DFT results

Al3Au4Ti (space group No. 123); HSEsol; cell volume per atom: 15.9 Å^3/atom
Ba2Sr2Zn (space group P4/mmm); PBEsol; cell volume per atom: 49.9 Å^3/atom
CdZn4S4Se (space group Imm2); PBEsol; formation energy: -0.75 eV/atom
K2AuAs (space group Cmcm); GW (G0W0@HSE06); calculated direct band gap: 1.928 eV
Pb3HgSe3Te (space group No. 160), pressure: 8 GPa; PET-OMAD-S (machine-learned potential) (remark: without LO-TO splitting); highest Γ-point phonon frequency: 162 1/cm
LiNaO2 (space group No. 187); r2SCAN; calculated direct band gap: 2.840 eV
KVOBr3Cl (space group P1), -0.75% biaxial strain in the (001) plane; r2SCAN (remark: doubtful: two programs disagree under PBEsol); unit-cell edge length a: 4.233 Å
TiHfAsP (space group No. 186); PBEsol; resistivity ρ at 300 K: 27.4 μΩ-cm
AlInGa2P3As (space group Cm); HSE06; cell volume per atom: 22.2 Å^3/atom
RhRb3H6 (space group No. 225); LDA (VWN); average electron effective mass: 0.51 m_e
LaAlPb (space group I41md); LDA; DOS within ~0.2 eV of EF: 0.376 states/eV per atom
Nb2NaRbO6 (space group No. 6); r2SCAN; formation energy: -2.71 eV/atom
Nb2Ta3 (space group No. 139); PBEsol; wavenumber of the lowest-lying optical phonon at the Brillouin zone centre (negative if imaginary): 63.35 1/cm; 300 K lattice-scattering resistivity in the basal plane: 15.07 μΩ-cm; ρph(300 K) along c: 16.63 μΩ-cm; electron-phonon coupling constant λ: 1.051; mean free path le of conduction electrons at 300 K: 3.028 nm
Sn3IrCa (space group No. 107); LDA; formation energy: -0.45 eV/atom
Na2RbH2F (space group No. 139); TM; formation energy: -1.00 eV/atom
TiSn2O4 (space group No. 164); MACE-MPA-0 (machine-learned potential) (remark: without LO-TO splitting); highest Γ-point phonon frequency: 692 1/cm
AlMoTi2N2 (space group No. 44); vdW-DF-cx; cell volume per atom: 11.9 Å^3/atom
RuWV2 (space group No. 225), pressure: 3 GPa; r2SCAN; wavenumber of the lowest-lying optical phonon at the Brillouin zone centre (negative if imaginary): 208.6 1/cm
GeSi3 (space group R-3), +1% biaxial strain in the (0001) plane; r2SCAN; strain energy: 2.201 meV per atom; average in-plane stress (σxx + σyy)/2 (tensile > 0): 1.863 GPa
Bi2AgBa2Li (space group No. 187); PET-OMAD-S+D3(BJ) (machine-learned potential); compression modulus: 38 GPa
AlAgSiS4 (space group No. 82); TASK; calculated direct band gap: 4.220 eV
MgNaBN2 (space group No. 119), -2.25% [001] uniaxial strain; r2SCAN; wavenumber of the lowest-lying optical phonon at the Brillouin zone centre (negative if imaginary): 173.9 1/cm; mean clamped-ion dielectric constant: 2.919; long-wavelength refractive index n∞ averaged over polarisation directions: 1.708; double refraction (ne − no): 0.203
MgPbHgSnTe4 (space group P2/m); optB88-vdW; calculated VBM–CBM gap: 0.00 eV
K2ThSnS4 (space group P2/m); r2SCAN+SOC; calculated direct band gap: 1.903 eV